exchange reaction InHCl2(g) + SiH4(g) → InH2Cl(g) + SiH3Cl(g) by transition-state theory with Eckart tunneling on PW6B95-D3(BJ)//ωB97X-D3(BJ) (remark: not checked against measurements) => log10 k at 100 °C (high-pressure limit, k in cm³ molecule⁻¹ s⁻¹) -23.9, log10 k at 200 °C (high-pressure limit, k in cm³ molecule⁻¹ s⁻¹) -21.6, log10 k at 300 °C (high-pressure limit, k in cm³ molecule⁻¹ s⁻¹) -20.1, log10 k at 400 °C (high-pressure limit, k in cm³ molecule⁻¹ s⁻¹) -19.0
sinoite (disilicon dinitride oxide), C substitutional on N next to a B substitutional on Si, charge -1, spin 1/2, about C1 symmetry, nucleus: N with 3 Si at 1.72 to 1.73 Å, 2.83 Å from the atom with the most spin by HSE06 hybrid DFT => integrated p spin density inside the atomic PAW sphere 0.017 electrons